Computed values

natisite-type lithium titanosilicate was studied in r2SCAN+U, where its ρ equals 3.10 g/cm^3 and its energy above the convex hull of competing phases equals -12 meV per atom. Within r2SCAN+U, natrochalcite-type NaNi$_{2}$H$_{3}$S$_{2}$O$_{10}$ is found to have a ρ of 3.46 g/cm^3 and an energy above the convex hull of competing phases of -8 meV per atom. BaHf(BO3)2 (R-3c) was studied in GGA-PBEsol, where its ρ equals 5.59 g/cm^3 and its energy above the convex hull of competing phases equals -2 meV per atom. Within r²SCAN, Fe$_{4}$Zn (I4/m, tetragonal) is found to have a ρ of 7.90 g/cm^3, an energy above the convex hull of competing phases of 31 meV per atom, a cohesive energy of 4.00 eV atom⁻¹ and a DOS(E$_{F}$) of 0.57 per eV per atom. CaNiGa$_{4}$ (Cmcm, orthorhombic) was studied in r²SCAN, where its ρ equals 6.11 g/cm^3, its energy above the convex hull of competing phases equals 42 meV per atom, its cohesive energy equals 3.46 eV atom⁻¹ and its DOS(E$_{F}$) equals 0.31 per eV per atom. NaTl-type LiCd was studied in r²SCAN, where its ρ equals 5.34 g/cm^3, its energy above the convex hull of competing phases equals -16 meV per atom, its cohesive energy equals 1.59 eV atom⁻¹ and its DOS(E$_{F}$) equals 0.31 per eV per atom. Rb$_{2}$Ba(CO$_{3}$)$_{2}$ (R-3m, rhombohedral) was studied in r²SCAN, where its ρ equals 3.75 g/cm^3, its energy above the convex hull of competing phases equals 25 meV per atom and its cohesive energy equals 5.37 eV atom⁻¹. Li3YIn4 (Im-3m) was studied in r2SCAN+rVV10, where its ρ equals 5.37 g/cm^3, its energy above the convex hull of competing phases equals 58 meV per atom, its cohesive energy equals 2.87 eV atom⁻¹ and its DOS(E$_{F}$) equals 0.39 per eV per atom. TaVW (Imma, orthorhombic) was studied in r2SCAN+rVV10, where its ρ equals 14.42 g/cm^3, its energy above the convex hull of competing phases equals 15 meV per atom, its cohesive energy equals 7.36 eV atom⁻¹ and its DOS(E$_{F}$) equals 0.44 per eV per atom. rock salt vanadium(IV) carbide (Fm-3m, cubic) was studied in r²SCAN, where its ρ equals 5.87 g/cm^3, its energy above the convex hull of competing phases equals 72 meV per atom, its cohesive energy equals 6.68 eV atom⁻¹ and its DOS(E$_{F}$) equals 0.54 per eV per atom. In the lab, it shows a density of 5.77 g/cm³ (specific gravity) and a cohesive energy of 6.93 eV per atom (NaCl type). In$_{3}$SbTe$_{3}$ (Cm, monoclinic) was studied in r2SCAN+rVV10, where its ρ equals 5.60 g/cm^3, its energy above the convex hull of competing phases equals 29 meV per atom and its cohesive energy equals 2.95 eV atom⁻¹. Ba$_{3}$LaTl$_{4}$ (P4/mmm, tetragonal) was studied in r²SCAN, where its ρ equals 7.73 g/cm^3, its energy above the convex hull of competing phases equals 17 meV per atom, its cohesive energy equals 2.81 eV atom⁻¹ and its DOS(E$_{F}$) equals 0.66 per eV per atom. Sc$_{4}$SbTe$_{3}$ (P6$_{3}$/mmc, hexagonal) was studied in r²SCAN, where its ρ equals 5.53 g/cm^3, its energy above the convex hull of competing phases equals -3 meV per atom, its cohesive energy equals 4.49 eV atom⁻¹ and its DOS(E$_{F}$) equals 0.49 per eV per atom. Co$_{5}$Ni$_{7}$ (Cmmm, orthorhombic) was studied in r²SCAN, where its ρ equals 9.24 g/cm^3, its energy above the convex hull of competing phases equals 19 meV per atom, its cohesive energy equals 4.66 eV atom⁻¹ and its DOS(E$_{F}$) equals 0.79 per eV per atom. AsCl$_{2}$F (Pnma, orthorhombic) was studied in r²SCAN, where its ρ equals 2.61 g/cm^3, its energy above the convex hull of competing phases equals 20 meV per atom and its cohesive energy equals 2.89 eV atom⁻¹. Sm(OH)3 (P63/m) was studied in HSE06+D3, where its ρ equals 5.37 g/cm^3 and its energy above the convex hull of competing phases equals -25 meV per atom. Measurements on it find a density of 5.25 g/cm³.